Simulation summary

perovskite BiInO3 in Pna21, no. 33
functional: HSE06 hybrid DFT
formation energy per atom: -1.33 eV atom⁻¹

LaN2 in C2/c
functional: rev-vdW-DF2
formation energy per atom: -1.07 eV atom⁻¹

Sc3Pd5 intermetallic in Cmcm, no. 63
functional: r2SCAN meta-GGA
formation energy per atom: -0.92 eV atom⁻¹

pyrochlore Tb2Ge2O7
functional: r2SCAN meta-GGA
formation energy per atom: -2.85 eV atom⁻¹

CaBr2·2H2O in Pbcn
functional: r2SCAN+rVV10
formation energy per atom: -1.51 eV atom⁻¹

Ca3MgSe4 in P4/mmm
functional: r2SCAN meta-GGA
formation energy per atom: -2.07 eV atom⁻¹

Li2ZnSnSe4 (lithium zinc tin selenide) in I-4, no. 82
functional: r2SCAN+rVV10
formation energy per atom: -0.94 eV atom⁻¹

Ge2Te3 in C2/m, no. 12
functional: r2SCAN+U+rVV10
formation energy per atom: 0.00 eV atom⁻¹

Sc4Se3S in Pm-3m
functional: r2SCAN meta-GGA
formation energy per atom: -1.86 eV atom⁻¹

SbO2(OH) in P21/c, no. 14
functional: r2SCAN meta-GGA
formation energy per atom: -1.30 eV atom⁻¹

BiAsTeSe2 in R3m, no. 160
functional: optB88-vdW
formation energy per atom: -0.22 eV atom⁻¹

K3Al2(PO4)3 in Pna21, no. 33
functional: r2SCAN+rVV10
formation energy per atom: -2.75 eV atom⁻¹